Calculated properties

1. [Ge(HO2)(OH)5]²⁻ anion in water, octahedral, singlet, ligand bound by 1 O, protonated at O; ligand, in any protonation state: peroxide: ωB97M-V/SMD//B3LYP-D4 with no outer waters Ge–O(ligand) Wiberg bond index 0.47, Ge–OH Wiberg bond index (min) 0.51, highest WBI among the Ge–OH bonds 0.57